## FeRuPd₂Ni₄B₄ [Amm2, orthorhombic]
DFT-r2SCAN results
volume: 10 Å³ per atom

## Zr-Mo compound ZrMo₄ [I4/m, tetragonal], (100) slab, film 10.7 angstroms in thickness
r2SCAN+rVV10 results
work function: 4.4 eV

## Al₇SiP₆As₂ [P1, triclinic], dopants close together
SCAN+rVV10 results
remark: doubtful: it includes the strain energy of another functional's geometry
interaction energy of the pair (negative for attraction): 0.024 eV

## Sn6SSe5 [C2/m]
DFT-PBEsol results
lowest optical phonon at the zone centre (negative if imaginary): 19.30 cm⁻¹